Simulation summary

compound & case & method & reaction entropy at 298 K and 1 bar [J/(mol K)] & zero-point contribution to the reaction enthalpy [kJ/mol] \\
\hline
gas-phase reaction SiCl(CH3)3 + Si(OH)(CH3)(OSiH3)2 → Si(CH3)(OSiH3)2(OSi(CH3)3) + HCl & second reactant: a molecular model of a silanol beside a methyl; surface modeled: a low-k organosilicate & ωB97X-D3(BJ) & -45.3 & -7.3 \\